Calculated properties

a-InGaZnO4 (cooling rate 3 K/ps), O atom (bonded to 2 In and 2 Zn at 1.96 to 2.41 Å), quenched structure 2, no defects
functional: r2SCAN with semicore states
remark: such values missed their lab check; a learned potential made the glass
¹⁷O QCC (C_Q): 2.54 MHz

gas-phase ion-pair formation e⁻ + AlMe(OAc) → Al(OAc)⁺ + CH3⁻ + e⁻
functional: PBE0-D3(BJ)//ωB97X-D3(BJ)
remark: not checked against measurements
thermodynamic threshold (T = 0 K): 9.83 eV

SiH2I2 on a clean germanium (100) surface, p(2×2) reconstruction with asymmetric (buckled) dimers, coverage 0.78 per nm², reacted: split into SiH2I (on Ge) and I (on Ge), 1 I-Si bond opened
functional: rev-vdW-DF2//r2SCAN+rVV10
remark: the same calculation in r2SCAN+rVV10 missed its lab check
reactive chemisorption energy, gas-phase reference (negative = exothermic): -2.04 eV

gas-phase abstraction Ru(chd)(CO)3 + CH3 → Ru(cyclo[CH2CHCHCHCHCH])(CO)3 + CH4, chd: 1,3-cyclohexadiene
functional: ωB97M-V//ωB97X-D3(BJ)
remark: this method missed its lab check on activation energies
H(TS) − H(separated reactants) at 298 K on the doublet (S = 1/2) surface: 33.5 kJ/mol

bixbyite indium sesquioxide, N_O–Si_In center, charge +3, spin 1/2, on the In site with 6 O at a mean 2.19 Å, about C1 symmetry, nucleus: In with 5 O at 2.12 to 2.15 Å, 3.0 Å from the atom with the most spin
functional: hybrid DFT (HSE06)
remark: the isotropic part lacks core polarization
isotropic hyperfine coupling constant a_iso for ¹¹⁵In: -14.6 MHz
axial component of the ¹¹⁵In hyperfine tensor, (A∥ − a_iso)/2: 0.83 MHz

*TiHF → *TiF + *H on the N/Ti-terminated TiN(100) facet
functional: harmonic transition-state theory on rev-vdW-DF2
remark: this method missed its lab check on barriers
log₁₀ of the forward rate constant kf (s⁻¹) at 200 °C: -4.9
log₁₀ of the forward rate constant kf (s⁻¹) at 300 °C: -1.7
log₁₀ of the forward rate constant kf (s⁻¹) at 400 °C: 0.5
log10 of the reverse rate constant in s⁻¹ at 300 °C, per site at unit coverages: 8.7

freestanding 2H-phase WSe2 monolayer with one W atom replaced by Re under 2% in-plane biaxial tension
functional: hybrid DFT (HSE06)
remark: such sites, shapes and spins missed their lab check
overall spin moment when the charge is +1: 0.0 Bohr magnetons
distance from Re to the nearest Se atom, charge state q = +1: 2.51 Å
Bader charge of Re for the defect in charge state +1: 0.68 e
overall spin moment when the charge is 0: 1 Bohr magnetons
distance from Re to the nearest Se atom, charge state q = 0: 2.48 Å
Bader charge of Re for the defect in charge state 0: 0.71 e

bare α-Al2O3(0001), C atom (bonded to H, 2 C and Zr) of intact adsorbed ZrCp(NMe2)3, coverage 0.73 per nm²
functional: PBEsol ΔSCF on r2SCAN+rVV10 geometries
remark: not checked against measurements; partly dissociated, with a bond stretched by over 18%; at best metastable, as a reacted form is lower
core-level C 1s binding-energy shift (relative to C bonded to H, 2 C and Zr in gaseous ZrCp(NMe2)3): -0.44 eV

initially bare Si0.5Ge0.5(100), with buckled dimers (p(2×2)), after adsorbing 3.3 F per nm², reaction 1/2 F2(g) → F(surface), 1.23 nm² cell
functional: HSE06//r2SCAN+rVV10
remark: r2SCAN+rVV10 missed its lab check on metals; one random arrangement of the alloy
coverage-averaged reaction energy, 0 → this coverage: -4.57 eV
mean energy change of the reaction on going from 1.6 nm⁻² to this coverage: -4.62 eV

Y5Ge3C [P63/mcm], r2SCAN-relaxed structure
functional: HSE06 + Boltzmann transport with a constant mean free path
remark: the same calculation in r2SCAN missed its lab check; so anisotropic that a polycrystal's value can lie far from the mean
normal Hall coefficient at 295 K (low field along a, negative for n-type conduction): 9.95 ×10⁻¹⁰ m³/C
ordinary Hall resistivity per unit field ρH/B at 295 K for weak B along c (negative for electron-like conduction): -25.5 ×10⁻¹⁰ m³/C
ordinary ⟨RH⟩ (295 K, B → 0, orientation average): -1.88 ×10⁻¹⁰ m³/C

amorphous Ga-Zn oxide (Ga:Zn = 1:1), O atom (bonded to 3 Ga at 1.89 to 2.03 Å), defect-free, quenched sample 1
functional: LAK on r2SCAN geometries
remark: such values missed their lab check; a learned potential made the glass
¹⁷O QCC (C_Q): 5.75 MHz

CH3* on Si-terminated HfSi(210) (cell axes b < c < a)
functional: optB88-vdW//rev-vdW-DF2
remark: the same calculation in rev-vdW-DF2 missed its lab check on binding energies
ΔG_ads (harmonic approximation, 200 °C, 10 Pa): -0.61 eV
ΔG_ads (harmonic approximation, 300 °C, 10 Pa): -0.36 eV
ΔG_ads (harmonic approximation, 400 °C, 10 Pa): -0.12 eV

C vacancy near the SiO2/4H-SiC(0001) and (000-1) interfaces, depth 0.6 Å in 4H-SiC from interface 2, C-face (000-1) 4H-SiC/SiO2, 4-fold Si-coordinated site
functional: HISS
remark: one site in one model; the defect moves or rebonds away from this site; the same calculation in HSE06 missed its lab check
effective correlation energy U (negative for negative-U behavior), charge state +1: 0.68 eV
effective correlation energy U (negative for negative-U behavior), charge state 0: 0.99 eV

otherwise H-covered Si(001)-2×1, strained by −1.5% in its plane, reaction Cl* + H* → HCl(g) (recombinative desorption) with one atom from each of two neighbouring top atoms that aren't dimerised (SiH-Cl and SiH-H), 2.29 nm² cell
functional: transition-state theory on ωB97M-V//r2SCAN+rVV10 with a CCSD(T) cluster correction
remark: r2SCAN+rVV10 missed its lab check on barriers; a lower path may exist
lg(k/s⁻¹) at 400 °C: -4.1
lg(k/s⁻¹) at 600 °C: -0.2
lg(k/s⁻¹) at 800 °C: 2.3
lg(k/s⁻¹) at 1000 °C: 4.0

α-AlF3(01-12) at its fivefold site, reaction Al(NH2)* + F* + NH3(g) → Al(NH2)2* + HF(g) at a top Al atom (originally bonded to 5 F), 1.92 nm² cell
functional: HSE06-D3(BJ)//r2SCAN+rVV10
remark: not checked against measurements
ligand-uptake reaction energy: 0.95 eV

hydrogenated a-C containing 36 atom % H (C96H54 supercell), reaction C=C + H2O → C(OH)-CH of one molecule with one C=C bond, at one 1.35 Å bond picked for a low transition state, with the attacked C bonded to 3 C, and the double bond's other C to 3 C at angles of 109° and 115° to the bond
functional: transition-state theory on r2SCAN+rVV10
remark: not checked against measurements; the glass is a bond-switching model; may be several orders of magnitude too high; no tunnelling or back reaction
log10 of the first-order rate constant in s⁻¹ at 25 °C for a molecule adjacent to the bond: -17.4
log10(r/s⁻¹) for the per-bond rate r at 25 °C and an equilibrium gas pressure of 1 bar: -21.9

Si at the Σ9 (114)[1-10] symmetric tilt grain boundary in bcc Mo, substituting for Mo, 1.19 solute atoms per nm²
functional: r2SCAN + Landauer transport
remark: this method missed its lab check on pure metals' clean boundaries
solute-induced increase in specific grain boundary resistance: -0.036 fΩ m²
Sharvin-corrected specific resistance: 0.854 fΩ m²
R̄: 51.2 %
conductance per area from the Landauer formula: 0.5996 ×10¹⁵ S/m²

AlCpCl2 adsorbed on Al-terminated γ-TiAl(110)
functional: rev-vdW-DF2
change in zero-point energy upon adsorption: -0.02 eV
adsorbate net charge from Bader charge analysis: -1.34 e
work-function difference between the surface with and without the adsorbate, one adsorbate per 1.37 nm²: 0.05 eV
wavenumber of the stiffest harmonic adsorbate mode: 3138 cm-1

ordered Hf0.5Zr0.5O2 [Pc], K_i migration, an ordered alloy, path: the lowest for long-range travel along one line, charge +1
functional: hybrid DFT (HSE06)
remark: a rival form or path lies close; not checked against measurements
volume of migration, defined as +∂Em/∂p: 1.8 Å^3
biaxial strain sensitivity of the activation energy for migration, (001) plane, tension positive: 76 meV/%
dE_m/dε (uniaxial stress ∥ [100], tensile ε > 0): 53 meV/%

isolated Ti adatom on Ti(0001)
functional: transition-state theory on PBEsol
remark: the same calculation in r2SCAN+rVV10 missed its lab check on barriers; the program warned about an electronic state
Γ_hop per path in the easiest direction at 25 °C: 2.1e+10 s⁻¹
Γ_hop per path in the easiest direction at 100 °C: 4.8e+10 s⁻¹

gas-phase dissociative ionization e⁻ + SiH3(dmae) → SiH2(dmae)⁺ + H + 2 e⁻, dmae: 2-dimethylaminoethoxo
functional: r2SCAN-D4//ωB97X-D3(BJ)
remark: not checked against measurements
thermodynamic threshold (T = 0 K): 8.21 eV

Al-terminated Al3Ti(110) surface with adsorbed Al(CH3CH(CH3)O)I
functional: RPBE//rev-vdW-DF2
remark: the same calculation in rev-vdW-DF2 missed its lab check
formation energy referenced to solid Al and gas-phase CH4, H2O, HI and H2: -0.12 eV

4H-carborundum [P63mc], As_Si–V_C center, 4H polytype, charge +2, spin 1/2, on the hexagonal site of C and the hexagonal site of Si, about C3v symmetry, nucleus: C with 3 Si at 1.89 to 1.90 Å and 1 As at 1.95 Å, 1.95 Å from the atom with the most spin, mean of 3 alike
functional: r2SCAN on HSE06 geometries
spin-up minus spin-down electron count in the atom's Voronoi cell: 0.049 electrons

scandium trialuminide [Pm-3m], Ge_Al
functional: PBEsol on r2SCAN geometries
remark: not checked against measurements
E_sol(Ge), μ_Ge = E_bulk(Ge), μ_Al = E_bulk(Al): 0.12 eV